At the r²SCAN level, Li2SiGe3As6 in P1 shows an electronic density of states near the Fermi level (within about 0.4 eV) of 0.065 states/eV per atom, a G_VRH of 27.54 GPa, an aggregate Young's modulus Y (VRH) of 69.99 GPa, a formation energy referenced to the Imm2 phases of LiGe2As3 and LiSi2As3 of -0.107 meV per atom, a Hill-averaged Poisson ratio of 0.271 and a longitudinal wave speed cL in a polycrystal of 4.494 km s⁻¹.
According to r²SCAN, the (010) surface of K3LaF6 in C2/m (10.0 Å slab) has a surface formation energy of 0.3 J/m^2.
At the HSE06+D3 level, a sheet of Hf2S3Te in Pm (1 layer) shows an avg. NN distance rNN of 2.585 angstrom, a z_max − z_min of the atomic positions of 3.286 angstrom, a cell length a of 3.702 angstrom and a b lattice parameter of 6.394 angstrom.
At the r²SCAN level, a gallium substitutional on mercury in Rb2HgO2 in I4/mmm (1-in-9 replacement) shows a theoretical largest eigenvalue gap in the neighborhood of the Fermi level of 1.702 eV and a theoretical E_gap (HOMO-LUMO) of 0.399 eV.